Computed values

Calculations on the reaction Ir(hfac)(CO)2* → Ir(CF3C(O)CC(CF3)O)(CO)2* + H* on Ir(111) precovered with 1.2 hfac per nm² (1.61 nm² cell, hfac: hexafluoroacetylacetonate) with rev-vdW-DF2 yield a TS C···H distance (bond cleavage) of 1.50 Å, a magnitude of the imaginary frequency at the transition state in the rigid-slab approximation of 761 cm-1, a net atomic Bader charges summed over the adsorbate in the transition state of -0.94 e and a zero-point energy correction to the forward activation energy of -0.24 eV.